Simulation summary

Crystal  Symmetry  Case  measured  Theory  Result
MoSSe  P63mc  Bi substituting for S, 1 in 8  -  PBE+D3(BJ)  a 3.223 Å; c-axis length 12.77 Å; mean distance between the dopant and its 3 nearest neighbours 2.848 Å; ΔV/V (per-atom volumes) 3.851 %
pyrochlore lanthanum dititanate  Fd-3m  vanadium substituting for Ti, 1 out of 8  -  DFT-r2SCAN  a 10.42 Å; mean distance between the dopant and its 6 nearest neighbours 1.970 Å; ΔV/V (per-atom volumes) -0.312 %
alpha-Zr  P63/mmc  -  a = 3.232, c = 5.148 Å (α), density 6500 kg/m³ (343 K)  DFT-PBEsol  a 3.183 Å; c-axis length 5.117 Å; mass per unit volume 6.747 g/cm3; mean distance to the closest neighbouring atom 3.150 Å; minimum interatomic distance 3.150 Å
Ge2Si3  Cm  -  -  DFT-r2SCAN  a 12.96 Å; lattice constant b 3.907 Å; c-axis length 9.563 Å
Ba1 P1 Pt1  P2$_{1}$3  Sr substituting for Ba (SrBa), 1 out of 8  -  DFT-r2SCAN  a 6.548 Å; mean distance between the dopant and its 20 nearest neighbours 3.664 Å; ΔV/V (per-atom volumes) -0.872 %
sphalerite zinc telluride  -  Sb substituting for Te (SbTe), 1 out of 16  -  DFT-PBEsol  a 6.064 Å; mean distance between the dopant and its 4 nearest neighbours 2.564 Å; ΔV/V (per-atom volumes) -0.291 %
Pt2Si  I4/mmm  -  a = 3.933, c = 5.91 Å (tetragonal)  DFT-PBEsol  a 3.930 Å; c-axis length 5.944 Å
Ge2 Sc1 Si2 V1  Amm2  -  -  DFT-PBEsol  a 3.637 Å; lattice constant b 3.616 Å; c-axis length 13.91 Å; mass per unit volume 5.396 g/cm3; mean distance to the closest neighbouring atom 2.552 Å; minimum interatomic distance 2.451 Å
Ga1 Rh1 Th1  P-62m  -  a = 7.214, c = 4.044 Å (Fe2P type)  DFT-r2SCAN  a 7.182 Å; c-axis length 4.093 Å
ordered Hf$_{0.2}$Ti$_{0.8}$N  I4/m  -  -  DFT-PBE  a 6.825 Å; c-axis length 4.329 Å
ordered InSe$_{0.75}$S$_{0.25}$  P3m1  -  -  PBE+D3(BJ)  a 3.998 Å; c-axis length 16.48 Å
TiRhCu2Al8  P422  -  -  DFT-PBEsol  a 6.129 Å; c-axis length 4.948 Å
TaMoS2Se2  P-6m2  Cl substituting for S, under -3% of biaxial strain in the (0001) plane (on the ordered crystal's own axes), 1 in 8  -  PBE+D3(BJ)  a 3.186 Å; c-axis length 12.39 Å; mean distance between the dopant and its 3 nearest neighbours 2.482 Å; ΔV/V (per-atom volumes) -0.736 %
Ag2 I1 In1 N2  I-4m2  -  -  DFT-PBEsol  a 4.258 Å; c-axis length 11.40 Å; mass per unit volume 7.797 g/cm3; mean distance to the closest neighbouring atom 2.343 Å; minimum interatomic distance 2.198 Å
KTaO3  P4/mmm  N substituting for O (site 1 of 2), under -1% of biaxial strain in the (001) plane, 1 in 18  -  DFT-PBE  a 3.988 Å; c-axis length 4.051 Å; mean distance between the dopant and its 2 nearest neighbours 2.009 Å; ΔV/V (per-atom volumes) 0.192 %
ordered Cd$_{0.2}$Mg$_{0.8}$O  I-4m2  N substituting for O (NO) (site 3 of 3), dopant: N, 10%  -  DFT-r2SCAN  a 3.339 Å; c-axis length 23.06 Å; mean distance between the dopant and its 4 nearest neighbours 2.051 Å; ΔV/V (per-atom volumes) 1.604 %